{"compound": "Cs2SrCdAs2", "space_group": "P-4m2", "system": "Rb substituting for Cs, 1 in 8", "method": "optB88-vdW", "substitution energy [eV]": 0.1}
{"compound": "hexagonal Ta2MoN3", "space_group": "P-6m2", "system": "neutral Mo-site vacancy (VMo), 24-atom cell", "method": "revTPSS", "electronic density of states near the Fermi level (within about 0.4 eV) [states/eV per atom]": 0.317}
{"compound": "monoclinic Ni8Cu3", "space_group": "C2/m", "system": "(100) slab, 3.8 Å film", "method": "HSE06", "computed VBM–CBM gap [eV]": 0.0}
{"compound": "monoclinic In3Ga2Al3As8", "space_group": "Cm", "system": "Sn substitutional on Al (SnAl) (site 1 of 3), 1 in 9", "method": "PBEsol", "remark": "doubtful", "substitution energy [eV]": 1.2}